{"compound": "Cu2HgI4", "space_group": "No. 111", "method": "r2SCAN+rVV10", "field gradient Vzz (Hg) [×10²¹ V/m²]": -1.95, "field gradient's asymmetry (Hg)": 0.00}